We ran a collision-limit estimate on ωB97M(2)//PBE0-D3(BJ) with Lindemann falloff on the gas-phase reaction NbBr5 → NbBr4 + Br (remark: not checked against measurements) and found that its lg(k_upper / s⁻¹) at 300 °C, 100 Pa of N2 is -2.8.

When an N DB with three Ga back bonds near the Al2O3/(0001) GaN interface (1.1 Å into the GaN from interface 2, the N face, (000-1), of GaN against Al2O3, total charge 0, reaction: N• + H2 → N-H + H) is calculated with HSE (remark: one path at one site in one model; the start was held apart, and is no minimum; the released atom ends up bonded, not free; not checked against measurements), the reaction energy, ΔE is -0.84 eV.

We ran transition-state theory on rev-vdW-DF2//r2SCAN+rVV10 on the reaction MoCl5 → MoCl4* + Cl* at a full inhibitor layer of dichlorodimethylsilane (bound by SiMe2Cl2 + H* → SiC2H6Cl* + HCl; 3.6 per nm²) on amorphous Al2O3 with 7.2 OH/nm² (supercell area 1.11 nm², p_gas = 10 Pa) (remark: not checked against measurements; a surface atom is drawn up, over an unknown barrier; an inhibitor lifts off the surface, over an unknown barrier; from a constrained structure, not a true saddle; includes a rearrangement of the surface; one patch of a glass that a learned potential made; other bonds change too; the final products' energy is unknown; the slab has a lower form; the top may be a constrained point on the way into the layer; with estimated vibrations) and found that its log10 of the net rate per site in s⁻¹ at 250 °C, ignoring competing reactions is -30.9, its log10 of the net rate per site in s⁻¹ at 400 °C, ignoring competing reactions is -24.5 and its log10 of the net rate per site in s⁻¹ at 550 °C, ignoring competing reactions is -20.5.

We ran RPBE//rev-vdW-DF2 on an adlayer of atomic Mo on Si-terminated hexagonal MoSi2(10-11) (1.07 nm² cell) (remark: not checked against measurements; the surface itself rearranges; at best metastable in rev-vdW-DF2; lies above a mixture of thinner and denser layers in rev-vdW-DF2; may be far too high, as forms that rebuild the surface were set aside) and found that its average formation energy per adsorbed species at 11.2 per square nanometre, referred to solid molybdenum is 0.69 eV and its average formation energy per adsorbed species at 13.1 per square nanometre, referred to solid molybdenum is 0.65 eV.

When SiGe (F-43m) at a substitutional B doping level of 7.3×10²⁰ cm⁻³ (Si-site dopant fraction x = 3.12%) (atomically ordered alloy, regular array of charge-neutral dopants, local symmetry -43m, undoped lattice constants from r2SCAN) is calculated with r²SCAN (remark: not checked against measurements), the mean B nearest-neighbour bond length is 2.152 Å, the B off-center displacement is 0.00 Å and the average distance from the original host atom to its nearest neighbors before substitution is 2.402 Å.

When the solution-phase reaction H2O2 + S(GeH3)(GeH2OH) → H2O + S(GeH3)(OGeH2OH) (solvent: water) (undissociated species, c = 1 mol/L, pure H2O as implicit solvent only) is calculated with LC-ωPBE-D3(BJ)/SMD//B3LYP-D4 (remark: checked against only a few measurements), the ΔG at 25 °C is -171.4 kJ mol⁻¹.

We ran transition-state theory on r2SCAN+rVV10 on the reaction MoO2Cl2 → MoO2Cl* + Cl* at a full inhibitor layer of 3-hexyne (bound by hexyne → C6H9* + ½ H2; 3.4 per nm²), less one molecule per cell, on clean (0001) facet of Co (supercell area 1.47 nm², p_gas = 10 Pa) (remark: not checked against measurements; from a constrained structure, not a true saddle; the product can fall back, so it assumes a further step that takes 1 s; the reference layer relaxed to a lower form; with estimated vibrations) and found that its log10 of the net rate per site in s⁻¹ at 250 °C, ignoring competing reactions is 0.6, its log10 of the net rate per site in s⁻¹ at 400 °C, ignoring competing reactions is 0.5 and its log10 of the net rate per site in s⁻¹ at 550 °C, ignoring competing reactions is 0.4.

We ran r2SCAN-D4//ωB97X-D3(BJ) on the EI fragmentation pathway InBr + e⁻ → In⁺ + Br + 2e⁻ (gas phase) (remark: not checked against measurements) and found that its thermochemical onset at 0 K is 9.85 eV.

When the short-circuited TiN(111)/wz-GaN(0001)/TiN(111) heterostructure with each electrode terminated by its N plane (8 cation layers, rock-salt TiN strained to match the film, abrupt interfaces, single domain, layers numbered along the polarization direction) is calculated with r2SCAN+rVV10 (remark: not checked against measurements; the electrode is strained by up to 6.6%; an electrode reconstructed), the mean QTAIM charge of the cations in cation plane 1 is 1.62 e, the mean QTAIM charge of the cations in cation plane 2 is 1.62 e, the mean QTAIM charge of the cations in cation plane 3 is 1.62 e, the mean QTAIM charge of the cations in cation plane 4 is 1.62 e, the mean QTAIM charge of the cations in cation plane 5 is 1.62 e and the mean QTAIM charge of the cations in cation plane 6 is 1.62 e.

When an interstitial Al atom in α-quartz SiO2 (in the lowest-energy configuration along its migration path) is calculated with HSE (remark: a rival form or path lies close; not checked against measurements), the lowest principal value of the elastic dipole tensor for q = +3, EF = E_VBM (positive = expansive) is -3.4 eV, the elastic dipole tensor, middle principal component, q = +3, EF at VBM, positive if the defect expands the lattice is -0.9 eV and the largest principal value of the elastic dipole tensor in charge state +3 with the Fermi level at the VBM (positive for lattice expansion) is -0.1 eV.

We ran r²SCAN on cleavage through a sheet of interstitial O in the (111) plane of Al in Fm-3m, No. 225 (O coverage 3.63 atoms nm⁻² or 1 per 4 primitive 1×1 cells, no net cell charge, cleavage through a 2.30 Å interlayer gap) and found that its cleavage stress σ at an opening of 2.2 Å (unrelaxed) is 1.76 GPa.

We ran r2SCAN+rVV10 on the band of the wag of SiH2 bonded to Cl and Ge (one mode per cell) at the reacting site after the step SiH2Cl2(g) → SiH2Cl* + Cl* (at neighbouring atoms of two dimers in one row (bare Ge and bare Ge)) on Si(001)-2×1 with adsorbed H on all spectator sites (cell area 2.4 nm²) (remark: the product may have lower forms) and found that its harmonic vibrational wavenumber ν̃ is 808 cm⁻¹ and its harmonic frequency of the deuterated isotopologue (D replacing H) is 603 cm⁻¹.

When Mo segregant at the Σ11 (113)[1-10] STGB in fcc Rh (substitutional at the most open Rh site, one solute per 0.84 nm²) is calculated with r²SCAN (remark: this method missed its lab check), the E_seg relative to a substitutional site in bulk Rh (negative if bound) is 0.11 eV.

When the gas-phase dissociative ionization e⁻ + TaF5(thf) → TaF5 + THF⁺ + 2 e⁻ (thf: tetrahydrofuran) is calculated with ωB97M-V//ωB97X-D3(BJ) (remark: not checked against measurements), the thermochemical onset at 0 K is 10.56 eV.

When an As dopant on a Si site adjacent to a missing Si atom in 4H-SiC (4H polytype, charge -1, spin 1, on the quasi-cubic site of Si and the quasi-cubic site of Si, about C1 symmetry, nucleus: C with 3 Si at 1.80 to 1.81 Å, 3.34 Å from the atom with the most spin) is calculated with r2SCAN on HSE06 geometries, the spin density integrated over the atom's Voronoi cell is 0.222 electrons.

When the initial uptake of tetrakis(tert-butoxo)hafnium after the inhibitor pyridine (100 Pa; a full layer wherever it stays) on bare Cu(111) versus amorphous HfO2 with 6.7 OH per nm² (precursor at 10 Pa) is calculated with transition-state theory on rev-vdW-DF2//r2SCAN+rVV10 (no better than guessing on published processes) (remark: this method missed its lab check on sticking probabilities; first steps on ideal surfaces, not a film's selectivity; one patch of a glass that a learned potential made; this approach missed its lab check on selectivity; uptake on Cu(111) is rough), the log10 of the uptake rate ratio of Cu(111) to HfO2 at 150 °C is -5.1.

When an isolated system of one neutral tin atom and one neutral tantalum atom (lowest-energy electronic solution found, head-on encounter, energy as ECM) is calculated with scalar-relativistic r2SCAN (remark: not checked against measurements; lacks spin-orbit coupling, which matters here), the apsis of the collision at 1 eV is 2.041 Å, the apsis of the collision at 3 eV is 1.947 Å, the apsis of the collision at 10 eV is 1.762 Å, the apsis of the collision at 30 eV is 1.525 Å and the apsis of the collision at 100 eV is 1.239 Å.

When wurtzite AlN doped with 33.3% Gd on the cation sites ((0001) film, in-plane biaxial strain -2%, a single quasi-random Al32Gd16N48 configuration) is calculated with GGA-PBEsol (remark: not checked against measurements), the longitudinal acoustic velocity along c (open circuit) is 6.89 km s⁻¹.

We ran rev-vdW-DF2 on CH3O overlayer on θ-CuAl2(001) with Al termination (surface cell area 1.46 nm²) (remark: not checked against measurements; the surface itself rearranges; may be far too high, as forms that rebuild the surface were set aside) and found that its coverage-dependent average formation energy per adsorbate, θ = 9.6 nm⁻², relative to CH4, H2O and H2 in the gas phase is -0.19 eV and its coverage-dependent average formation energy per adsorbate, θ = 10.9 nm⁻², relative to CH4, H2O and H2 in the gas phase is -0.07 eV.

We ran HISS on oxygen vacancy near the a-HfO2/a-InGaZn4O7 interface (distance to interface 2 = 5.1 Å, in a-InGaZn4O7, neighbors 2 × Ga, 2 × Zn, EF − E_VBM(a-InGaZn4O7) = 0, μ from the O2 molecule) (remark: one site in one model; not checked against measurements) and found that its ΔEf, charge state 0 is 4.55 eV.

We ran r2SCAN on r2SCAN+rVV10 geometries on a C atom (in C5H5; bonded to H and 2 C, and to Ru of the surface; C-C 1.43 to 1.47 Å, C-surface Ru 2.24 Å; one of 3 alike) of the adsorbed product of the step RuCp2 → Ru(C5H5)* + C5H5* on Ru(0001)-(2×2) with 0.25 ML of O in hcp sites (surface coverage 0.99 nm⁻²) (remark: the product may have lower forms) and found that its ground-state Bader charge of C is -0.12 e, its Bader atomic charge q(C) in the core-hole final state, hole charge counted is -1.21 e, its ΔN_Bader of the adsorbate (core-hole state minus ground state, overestimates charge transfer) is 0.85 and its highest minus lowest initial-state C 1s core-level shift (CLS) among like atoms is 0.20 eV.

When an unsupported (001) nanosheet comprising 6 cationic layers of m-ZrO2 (P21/c) (after adsorption of 2 HCl per 27 Å² on each of the two surfaces) is calculated with LDA on r2SCAN+rVV10 geometries (remark: not checked against measurements), the specific surface energy (mean of both faces, relative to the crystal and free HCl at 0 K) is -0.42 J/m2, the formation energy relative to monoclinic P21/c bulk and gas-phase HCl at 0 K is -118.2 meV per cation and the average adsorption energy E_ads per HCl molecule, referenced to the clean slab (negative if favourable) is -1.896 eV.

We ran ωB97M-V/SMD//B3LYP-D4 on the aqueous Ga–P oxidation reaction between Br2 and the Ga(OH)2(H2O)–PH2 molecular cluster model of GaP (reactants plus 3 explicit H2O, etchant conc. 1 M, multistep oxidative route) (remark: this method missed its lab check; in ωB97M-V/SMD it lies below a neighboring minimum, so is no barrier from that side; the vibrations don't confirm a saddle; includes the metal's uptake of water; the metal may hold too few waters) and found that its Gibbs energy of the third transition state relative to the separated reactants (Ga-Br forms and P-Br breaks, 25 °C) is -155.6 kJ/mol.

When a C dopant on an Al site in B3 AlSb (1E20 defects/cc, defect charge +1, free-carrier scattering off) is calculated with HSE06 (partly with r2SCAN force constants) + T-matrix and Boltzmann transport (remark: the same calculation in r2SCAN missed its lab check on dopants that give free carriers; the defect's scattering is probably a little low), the κ_lat at room temperature with the defect modeled as a pure force-constant perturbation is 32.7 W m⁻¹ K⁻¹.

When the aqueous cleavage of the Ge-Si bond of Ge(SiH3)(OH)2-SiH3 (a cluster model of SiGe) by water (3 further explicit waters, in pure water, associative path) is calculated with B3LYP-D4/C-PCM (remark: this method missed its lab check; ωB97M-V's barriers for Ge and SiGe are far above those from measured etch rates), the Gibbs energy change at 25 °C on going from the structure at the foot of the ωB97M-V barrier to the one at its top is 164.8 kJ mol⁻¹.

We ran optB88-vdW//r2SCAN+rVV10 on MoCl5 adsorbed on a full inhibitor layer of hexanethiol (bound by HexSH → C6H13S* + ½ H2; 6.1 per nm²), less one molecule per cell, on clean (110) facet of W (1.48 nm² supercell) (remark: not checked against measurements; it binds more strongly between the inhibitors; the adsorbed precursor is ionized, so this holds only at about one per cell; the reference layer relaxed to a lower form) and found that its molecular ΔE_ads (negative for binding) is -1.80 eV.

We ran rev-vdW-DF2 on *SiH4 + *Cl → *SiH3 + *HCl over Si-terminated TiSi(210) (cell axes b < c < a) (remark: this method missed its lab check; only an estimate, as no saddle converged) and found that its activation energy relative to the separately adsorbed reactants is 1.34 eV.

We ran a collision-limit estimate on ωB97M-V//PBE0-D3(BJ) on the gas-phase reaction SeH(SiMe3) → SeH + SiMe3 (remark: not checked against measurements) and found that its upper bound on log10(k∞/s⁻¹) at 200 °C is -20.9, its upper bound on log10(k∞/s⁻¹) at 300 °C is -14.3 and its upper bound on log10(k∞/s⁻¹) at 400 °C is -9.6.

When an In atom (bonded to 6 O and 1 H; to 5 O without the defect; 2.39 Å from the defect) at an O vacancy holding one H (charge -1; as H on metal; the missing O was bonded to 2 In and 1 Zn; nearest metals In at 1.6 Å, In at 1.8 Å, Zn at 2.2 Å, Zn at 2.6 Å and In at 3.4 Å) in low-density amorphous InGaZnO4 (5.24 g/cm³) is calculated with r²SCAN (remark: not checked against measurements; a learned potential made the glass; metals trap two of the electrons, and in HSE06 such forms are almost never as stable as charge +1; without the cell's charged background, about 0.2 eV higher per unit of positive charge; with the core hole its sign may differ), the initial-state indium 1s core-electron binding energy minus its mean value in the film without defects is 0.26 eV and the initial-state In 1s core-level binding energy shift relative to the same atom in the defect-free structure is 0.11 eV.

When gaseous Cu2(C6H10)2(C2O4) (C6H10 has SMILES CCC#CCC, C2O4 has SMILES O=C([O-])C(=O)[O-]) (from the crystal with space group P21/c, 2 formula units per primitive cell) is calculated with rev-vdW-DF2, the dipole moment is 0.18 D, the lowest normal-mode frequency (harmonic) is 18 cm⁻¹, the Cu-O bond length (avg.) is 1.981 Å and the Cu-C bond length (avg.) is 1.932 Å.

We ran HSE06 on r2SCAN geometries on a Ga atom (bonded to 5 O; 3.40 Å from the defect) at an O vacancy (charge +2; the missing O was bonded to 2 In and 1 Zn; nearest metals In at 2.2 Å, In at 2.5 Å, Zn at 2.7 Å, Ga at 3.4 Å and Ga at 3.5 Å) in non-crystalline In–Ga–Zn oxide with [In]:[Ga]:[Zn] = 1:3:2 (remark: such values missed their lab check; a learned potential made the glass; includes a lasting rearrangement of the glass) and found that its C_Q(⁷¹Ga) is -20.7 MHz.

We ran transition-state theory on rev-vdW-DF2//r2SCAN+rVV10 on the ligand transfer F* + BBr3 → Br* + BFBr2, which hands Br to a top Hf atom (originally bonded to 6 F) on HfF4(100) (1.52 nm² cell) (remark: r2SCAN+rVV10 missed its lab check on barriers; a lower path may exist) and found that its log10(rate/s⁻¹) per free site, from the gas at 1 Torr and 150 °C is 1.1, its log10(rate/s⁻¹) per free site, from the gas at 1 Torr and 250 °C is 0.9, its log10(rate/s⁻¹) per free site, from the gas at 1 Torr and 350 °C is 0.9, its log10 k (k in s⁻¹) at 150 °C, starting from the adsorbed state is 10.5, its log10 k (k in s⁻¹) at 250 °C, starting from the adsorbed state is 11.0 and its log10 k (k in s⁻¹) at 350 °C, starting from the adsorbed state is 11.4.